Formula; Case; Functional; Remark; Result
Sn-O bond breaking by acid hydrolysis (H3O⁺, aqueous) in the Sn(OH)F2-OSn(OH)3 cluster model of SnO2; 3 more waters included explicitly, 1 mol dm⁻³ etchant, proceeds by hydrolysis; PBE0-D3(BJ)/SMD//B3LYP-D4; "this method missed its lab check; includes the metal's uptake of water; the metal may hold too few waters; forms with a further bridge, which can be much lower, were left out"; "free energy of the pre-reaction complex with respect to the isolated reactants at 25 °C -113.4 kJ mol⁻¹; Gibbs free energy of activation for Sn–O bond cleavage at 25 °C relative to the separated reactants -57.6 kJ mol⁻¹; Gibbs energy ΔG of the post-reactive complex relative to the reactants at infinite separation (25 °C) -85.4 kJ mol⁻¹"
Ge-H scission in the SiGe cluster model Ge(SiH3)3-H by HF in the presence of H3O⁺ in water; explicit solvation by 3 extra waters, 1 molar etchant in preassociated form, direct channel, not via an adduct; ωB97M-V/C-PCM//B3LYP-D4; this method missed its lab check; "free energy of the pre-reaction complex with respect to the isolated reactants at 25 °C 44.2 kJ mol⁻¹; ΔG_TS relative to the free reactants at 25 °C (Ge–F formed, Ge–H broken, 3 H transferred) 149.0 kJ mol⁻¹; Gibbs energy ΔG of the post-reactive complex relative to the reactants at infinite separation (25 °C) 26.2 kJ mol⁻¹"
aqueous Si-Ge oxidation by CH3CO3H (SiGe cluster model: Si(OH)F2-GeH3); explicit solvation by 3 extra waters, 1 molar etchant, oxidation in more than one elementary step; ωB97M-V/SMD//B3LYP-D4; this method missed its lab check; "free energy of the pre-reaction complex with respect to the isolated reactants at 25 °C 21.5 kJ mol⁻¹; activation free energy ΔG‡ from the isolated reactants to TS1 at 25 °C (H transfer with formation of the Si-O bond) 48.8 kJ mol⁻¹; free energy of the adduct intermediate relative to the isolated reactants at 25 °C 31.4 kJ mol⁻¹; free energy of the second transition state (formation of the Ge-O bond with cleavage of the Si-Ge and O-O bonds) with respect to the isolated reactants at 25 °C 63.0 kJ mol⁻¹; Gibbs energy ΔG of the post-reactive complex relative to the reactants at infinite separation (25 °C) -460.8 kJ mol⁻¹"
H3O⁺-promoted hydrolysis of the Si–N bond of the Si3N4 model cluster Si(NH2)3-NH2 in water; with 6 extra explicit water molecules and 1 M etchant, via an associative route; r2SCAN-D4/SMD//B3LYP-D4; this method missed its lab check; "free energy of the pre-reaction complex with respect to the isolated reactants at 25 °C -28.2 kJ mol⁻¹; Gibbs free energy of the first transition state (Si-O bond formation) relative to the separated reactants at 25 °C -10.7 kJ mol⁻¹; Gibbs free energy of the first intermediate (adduct) relative to the separated reactants at 25 °C -37.5 kJ mol⁻¹; Gibbs free energy change from the separated reactants to the second intermediate, an adduct, at 25 °C -31.4 kJ mol⁻¹; ΔG(INT3, adduct) vs. separated reactants at 25 °C -96.4 kJ mol⁻¹; ΔG_TS4 relative to the sum of the isolated reactants (Si-N scission, T = 25 °C) -57.1 kJ mol⁻¹"
the aqueous cleavage of the Sn-O bond of Sn(OH)3-OSn(OH)3 (a cluster model of SnO2) by OH⁻; 3 further explicit waters, etchant at 1 mol/L, hydrolysis; PBE0-D3(BJ)/SMD//B3LYP-D4; "this method missed its lab check; includes the metal's uptake of water; the metal may hold too few waters; forms with a further bridge, which can be much lower, were left out"; "free energy of the pre-reaction complex with respect to the isolated reactants at 25 °C -128.5 kJ mol⁻¹; Gibbs free energy of activation for Sn–O bond cleavage at 25 °C relative to the separated reactants -85.8 kJ mol⁻¹; Gibbs energy ΔG of the post-reactive complex relative to the reactants at infinite separation (25 °C) -89.9 kJ mol⁻¹"
aqueous-phase Sn–O bond breaking by the OH⁻ anion in tin silicate modeled by the SnF3-OSi(OH)3 cluster; 3 more waters included explicitly, 1 mol dm⁻³ etchant, proceeds by hydrolysis; LC-ωPBE-D3(BJ)/SMD//B3LYP-D4; "this method missed its lab check; includes the metal's uptake of water; the metal may hold too few waters; forms with a further bridge, which can be much lower, were left out"; "free energy of the pre-reaction complex with respect to the isolated reactants at 25 °C -196.7 kJ mol⁻¹; Gibbs free energy of activation for Sn–O bond cleavage at 25 °C relative to the separated reactants -143.3 kJ mol⁻¹; Gibbs energy ΔG of the post-reactive complex relative to the reactants at infinite separation (25 °C) -183.5 kJ mol⁻¹"
the aqueous cleavage of the Si-N bond of Si(NHSiH3)(NH2)2-NHSiH3 (a cluster model of silicon nitride) by F⁻ with NH4⁺; 3 further explicit waters, etchant at 1 mol/L, its parts already together, associative path; ωB97M-V/C-PCM//B3LYP-D4; this method missed its lab check; "free energy of the pre-reaction complex with respect to the isolated reactants at 25 °C 28.1 kJ mol⁻¹; Gibbs free energy of the first transition state (Si-F bond formation) relative to the separated reactants at 25 °C 56.1 kJ mol⁻¹; Gibbs free energy of the first intermediate (adduct) relative to the separated reactants at 25 °C 38.7 kJ mol⁻¹; Gibbs free energy change from the isolated reactants to the second transition state (hydrogen transfer) at 25 °C 53.4 kJ mol⁻¹; Gibbs free energy change from the separated reactants to the second intermediate, an adduct, at 25 °C 32.0 kJ mol⁻¹; G(TS3, Si-N breaking) − ΣG(isolated reactants) at 25 °C 36.1 kJ mol⁻¹"
Ge(GeH3)(OH)2-H + H2O2 reaction (Ge–H oxidation, aqueous, Ge cluster model); explicit solvation by 3 extra waters, 1 molar etchant, oxidation in more than one elementary step; LC-ωPBE-D3(BJ)/SMD//B3LYP-D4; this method missed its lab check; "free energy of the pre-reaction complex with respect to the isolated reactants at 25 °C 19.9 kJ mol⁻¹; free energy of the adduct intermediate relative to the isolated reactants at 25 °C 92.3 kJ mol⁻¹; free energy of the second transition state (formation of the H-O bond with cleavage of the Ge-H and O-O bonds) with respect to the isolated reactants at 25 °C 168.1 kJ mol⁻¹; Gibbs energy ΔG of the post-reactive complex relative to the reactants at infinite separation (25 °C) -360.9 kJ mol⁻¹"
reaction in which HF cleaves the Nb–N bond of NbO(OH)2-NHNbO(OH)2, a model fragment of an oxidised niobium nitride surface, in an aqueous medium; 3 additional explicit H₂O, etchant at 1 mol L⁻¹, path starting with binding of the new group at the metal center; r2SCAN-D4/SMD//B3LYP-D4; "this method missed its lab check; includes the metal's uptake of water; the metal may hold too few waters; forms with a further bridge, which can be much lower, were left out"; "free energy of the pre-reaction complex with respect to the isolated reactants at 25 °C -64.6 kJ mol⁻¹; Gibbs free energy of the first transition state (Nb-F bond formation) relative to the separated reactants at 25 °C -54.3 kJ mol⁻¹; Gibbs free energy of the first intermediate (bond intact, new non-water ligand on the metal) relative to the separated reactants at 25 °C -60.5 kJ mol⁻¹; Gibbs energy of the 2nd intermediate with respect to the infinitely separated reactants at 25 °C (bond retained, new group other than water coordinated to the metal) -103.2 kJ mol⁻¹; TS3 free energy vs. free reactants (H transfer with Nb-N bond rupture, 25 °C) -75.5 kJ mol⁻¹; Gibbs energy ΔG of the post-reactive complex relative to the reactants at infinite separation (25 °C) -154.0 kJ mol⁻¹"
Ge(GeH3)3-H + H2SO5 reaction (Ge–H oxidation, aqueous, Ge cluster model); 3 extra explicit H2O, preassociated etchant at 1 mol/L, concerted oxidation; r2SCAN-D4/SMD//B3LYP-D4; this method missed its lab check; "free energy of the pre-reaction complex with respect to the isolated reactants at 25 °C 30.6 kJ mol⁻¹; G(TS) − G(separated reactants) at 25 °C for forming Ge-O and H-O while breaking Ge-H and O-O 55.2 kJ mol⁻¹; Gibbs energy ΔG of the post-reactive complex relative to the reactants at infinite separation (25 °C) -357.0 kJ mol⁻¹"
aqueous cleavage of the Si-N bond of Si(SiH3)3-NHSiH3 (a cluster model of silicon-rich nitride) by water (helped by H3PO4); adduct-free direct pathway, 1 M etchant, 3 added explicit waters; ωB97M-V/C-PCM//B3LYP-D4; this method missed its lab check; "free energy of the pre-reaction complex with respect to the isolated reactants at 25 °C 40.6 kJ mol⁻¹; Gibbs free energy of the transition state (Si–O formation, Si–N cleavage and H transfer) relative to the separated reactants at 25 °C 42.1 kJ mol⁻¹; Gibbs energy ΔG of the post-reactive complex relative to the reactants at infinite separation (25 °C) -8.5 kJ mol⁻¹"
the aqueous cleavage of the Si-O bond of Si(OH)2F-OSi(OH)3 (a cluster model of SiO2) by HF2⁻; 6 further explicit waters, etchant at 1 mol/L, associative path; ωB97M-V/C-PCM//B3LYP-D4; this method missed its lab check; "free energy of the pre-reaction complex with respect to the isolated reactants at 25 °C -1.0 kJ mol⁻¹; activation free energy ΔG‡ from the isolated reactants to TS1 at 25 °C (H transfer with formation of the Si-F bond) 34.8 kJ mol⁻¹; free energy of the adduct intermediate relative to the isolated reactants at 25 °C -2.7 kJ mol⁻¹; relative Gibbs energy of TS2 (Si-O cleavage and H transfer, 25 °C, separated reactants = 0) 30.3 kJ mol⁻¹; Gibbs energy ΔG of the post-reactive complex relative to the reactants at infinite separation (25 °C) -14.1 kJ mol⁻¹"
wet-etch step in which aqueous OH⁻ breaks the Si-Ge bond of the SiGe cluster model SiH2(GeH3)-GeH3; with 2 extra explicit water molecules and 1 M etchant, via an associative route; LC-ωPBE-D3(BJ)/SMD//B3LYP-D4; this method missed its lab check; "free energy of the pre-reaction complex with respect to the isolated reactants at 25 °C 28.1 kJ mol⁻¹; Gibbs free energy of the first transition state (Si-O bond formation) relative to the separated reactants at 25 °C 46.8 kJ mol⁻¹; Gibbs free energy of the first intermediate (adduct) relative to the separated reactants at 25 °C 24.9 kJ mol⁻¹; ΔG_TS2 relative to the free reactants (Si-Ge breaking, T = 25 °C) 51.3 kJ mol⁻¹; Gibbs free energy of the second intermediate (bond cleaved, new group on the central atom) relative to the separated reactants at 25 °C 21.1 kJ mol⁻¹; relative Gibbs energy of the third transition state (hydrogen transfer, 25 °C, separated reactants = 0) 24.8 kJ mol⁻¹"
cleavage of the Y-O bond in Y(OH)2(H2O)-OSi(OH)3 (a model cluster for Y silicate) by aqueous H3PO4; 3 additional explicit H₂O, etchant at 1 mol L⁻¹, path starting with binding of the new group at the metal center; r2SCAN-D4/SMD//B3LYP-D4; "this method missed its lab check; includes the metal's uptake of water; the metal may hold too few waters; forms with a further bridge, which can be much lower, were left out"; "free energy of the pre-reaction complex with respect to the isolated reactants at 25 °C -120.2 kJ mol⁻¹; Gibbs free energy of the first transition state (Y-O bond formation) relative to the separated reactants at 25 °C -102.3 kJ mol⁻¹; Gibbs energy of the Y–O bond-forming transition state (TS2) at 25 °C measured from the reactants at infinite separation -119.8 kJ mol⁻¹; Gibbs energy of the 2nd intermediate with respect to the infinitely separated reactants at 25 °C (bond retained, new group other than water coordinated to the metal) -148.3 kJ mol⁻¹"
NH3-assisted H2O2 oxidation of the Si–H bond in SiH2(SiH3)-H in water (Si cluster model); 1 mol dm⁻³ preassociated etchant, 3 further water molecules treated explicitly, oxidation in more than one elementary step; DLPNO-CCSD(T)/CBS//B3LYP-D4 plus ωB97M-V/SMD solvation; this method missed its lab check; "free energy of the pre-reaction complex with respect to the isolated reactants at 25 °C 30.1 kJ mol⁻¹; Gibbs free energy of the first transition state (Si-O bond formation) relative to the separated reactants at 25 °C 70.3 kJ mol⁻¹; free energy of the adduct intermediate relative to the isolated reactants at 25 °C 64.5 kJ mol⁻¹; free energy of the second transition state (formation of the H-O bond with cleavage of the Si-H and O-O bonds) with respect to the isolated reactants at 25 °C 104.8 kJ mol⁻¹; Gibbs energy ΔG of the post-reactive complex relative to the reactants at infinite separation (25 °C) -398.0 kJ mol⁻¹"
the aqueous cleavage of the Si-O bond of SiF3-OAl(OH)2(H2O) (a cluster model of a silicate of Al) by HF; 3 further explicit waters, etchant at 1 mol/L, associative path; LC-ωPBE-D3(BJ)/SMD//B3LYP-D4; "this method missed its lab check; includes the metal's uptake of water; the metal may hold too few waters; forms with a further bridge, which can be much lower, were left out"; "free energy of the pre-reaction complex with respect to the isolated reactants at 25 °C -17.0 kJ mol⁻¹; Gibbs free energy of the first transition state (Si-F bond formation) relative to the separated reactants at 25 °C 2.2 kJ mol⁻¹; Gibbs free energy of the first intermediate (adduct) relative to the separated reactants at 25 °C -23.2 kJ mol⁻¹; Gibbs free energy change from the isolated reactants to the second transition state (hydrogen transfer) at 25 °C -7.9 kJ mol⁻¹; Gibbs free energy change from the separated reactants to the second intermediate, an adduct, at 25 °C -10.2 kJ mol⁻¹; G(TS3, Si-O forming) − G(separated reactants) at 25 °C 16.4 kJ mol⁻¹"
Si–Si bond rupture in aqueous medium with HF as the etching species (silicon represented by the cluster SiH2(SiH3)–SiH3); with 1 more explicit water and 1 M etchant, adduct-forming associative path; r2SCAN-D4/SMD//B3LYP-D4; this method missed its lab check; "free energy of the pre-reaction complex with respect to the isolated reactants at 25 °C 23.3 kJ mol⁻¹; activation free energy ΔG‡ from the isolated reactants to TS1 at 25 °C (H transfer with formation of the Si-F bond) 149.6 kJ mol⁻¹; ΔG‡ measured from the separated reactants at 25 °C (TS2: Si–Si scission and H transfer) 147.8 kJ mol⁻¹; Gibbs energy ΔG of the post-reactive complex relative to the reactants at infinite separation (25 °C) -42.5 kJ mol⁻¹"
aqueous cleavage of the Ge-Si bond of Ge(OH)-Si at a corner of a ten-atom cage cut from silicon and capped with H, as on a (111) face, with Si elsewhere (a cluster model of SiGe) by HF; adduct-free direct pathway, 1 M etchant, 3 added explicit waters; ωB97M-V/C-PCM//B3LYP-D4; this method missed its lab check; "free energy of the pre-reaction complex with respect to the isolated reactants at 25 °C 17.1 kJ mol⁻¹; transition-state free energy at 25 °C for germanium–fluorine bond formation, germanium–silicon bond cleavage and 4 hydrogen transfers, referenced to infinitely separated reactants 160.2 kJ mol⁻¹; Gibbs energy ΔG of the post-reactive complex relative to the reactants at infinite separation (25 °C) 13.0 kJ mol⁻¹"
reaction of In(OH)F(H2O)–NHIn(OH)2(H2O) (model compound for InN) with HF and the H3O⁺ ion that cleaves the In–N linkage in water; reactants plus 3 explicit H2O, preformed etchant complex conc. 1 M, incoming group attaches to the metal first; r2SCAN-D4/SMD//B3LYP-D4; "this method missed its lab check; includes the metal's uptake of water; the metal may hold too few waters; forms with a further bridge, which can be much lower, were left out"; "free energy of the pre-reaction complex with respect to the isolated reactants at 25 °C -119.9 kJ mol⁻¹; Gibbs energy of the second transition state relative to the separated reactants (In-O forms, In-N breaks and H transfer, 25 °C) -57.6 kJ/mol; Gibbs energy ΔG of the post-reactive complex relative to the reactants at infinite separation (25 °C) -159.9 kJ mol⁻¹"
OH⁻-mediated scission of the Si-O bond in Si(OH)3-OH, in water; with 4 extra explicit water molecules and 1 M etchant, via an associative route; r2SCAN-D4/SMD//B3LYP-D4; this method missed its lab check; "free energy of the pre-reaction complex with respect to the isolated reactants at 25 °C -15.6 kJ mol⁻¹; Gibbs free energy of the first transition state (Si-O bond formation) relative to the separated reactants at 25 °C 35.2 kJ mol⁻¹; free energy of the adduct intermediate relative to the isolated reactants at 25 °C 11.0 kJ mol⁻¹; ΔG_TS2 relative to the free reactants (Si-O breaking, T = 25 °C) 33.1 kJ mol⁻¹; Gibbs energy ΔG of the post-reactive complex relative to the reactants at infinite separation (25 °C) -16.0 kJ mol⁻¹"
the aqueous cleavage of the Al-O bond of Al(OH)F(H2O)-OAl(OH)2(H2O) (a cluster model of Al2O3) by water; 3 further explicit waters, in pure water, hydrolysis; ωB97M-V/C-PCM//B3LYP-D4; "this method missed its lab check; includes the metal's uptake of water; the metal may hold too few waters; forms with a further bridge, which can be much lower, were left out"; "free energy of the pre-reaction complex with respect to the isolated reactants at 25 °C -37.4 kJ mol⁻¹; Gibbs energy ΔG of the post-reactive complex relative to the reactants at infinite separation (25 °C) -22.6 kJ mol⁻¹"
cleavage of the B–O bond in the borosilicate glass model cluster B(OH)2-OSi(OH)3 by aqueous HF; with 2 extra explicit water molecules and 1 M etchant, via an associative route; DLPNO-CCSD(T)/CBS//B3LYP-D4 plus ωB97M-V/SMD solvation; this method missed its lab check; "free energy of the pre-reaction complex with respect to the isolated reactants at 25 °C 25.0 kJ mol⁻¹; activation free energy ΔG‡ from the isolated reactants to TS1 at 25 °C (H transfer with formation of the B-F bond) 69.7 kJ mol⁻¹; Gibbs free energy of the first intermediate (adduct) relative to the separated reactants at 25 °C 36.8 kJ mol⁻¹; Gibbs free energy change from the separated reactants to the second intermediate, an adduct, at 25 °C 40.1 kJ mol⁻¹; G(TS3, B-O breaking) − ΣG(isolated reactants) at 25 °C 49.7 kJ mol⁻¹; Gibbs energy ΔG of the post-reactive complex relative to the reactants at infinite separation (25 °C) 12.4 kJ mol⁻¹"
aqueous-phase reaction in which ClO⁻ oxidizes the Ge-Ge bond of the germanium model cluster Ge(OH)3-GeH3; one-step oxidation, [etchant] = 1 M, 3 extra explicit H2O; ωB97M-V/SMD//B3LYP-D4; this method missed its lab check; "free energy of the pre-reaction complex with respect to the isolated reactants at 25 °C 26.0 kJ mol⁻¹; Gibbs energy of the transition state relative to the separated reactants (2 Ge-O bonds form, Ge-Ge breaks and O-Cl breaks, 25 °C) 80.3 kJ/mol; Gibbs energy ΔG of the post-reactive complex relative to the reactants at infinite separation (25 °C) -333.4 kJ mol⁻¹"
aqueous-phase Sn–O bond breaking by the HF2⁻ anion in tin silicate modeled by the Sn(OH)3-OSi(OH)3 cluster; 3 additional explicit H₂O, etchant at 1 mol L⁻¹, path starting with binding of the new group at the metal center; PBE0-D3(BJ)/SMD//B3LYP-D4; "this method missed its lab check; includes the metal's uptake of water; the metal may hold too few waters; forms with a further bridge, which can be much lower, were left out"; "free energy of the pre-reaction complex with respect to the isolated reactants at 25 °C -49.4 kJ mol⁻¹; relative Gibbs energy of TS2 at 25 °C (forming Sn–F bond, 2 H transfers, separated reactants = 0) -26.9 kJ mol⁻¹; Gibbs energy of the 2nd intermediate with respect to the infinitely separated reactants at 25 °C (bond retained, new group other than water coordinated to the metal) -67.3 kJ mol⁻¹; G(TS3, Sn-O breaking) − ΣG(isolated reactants) at 25 °C -47.6 kJ mol⁻¹"